Calculated properties

r2SCAN+rVV10 gives Fm-3m CaO(100) on Pnma BaBr2(100) a work of separation of 0.260 J/m², a shortest distance across of 3.09 Å and an interface dipole of 0.0743 eV.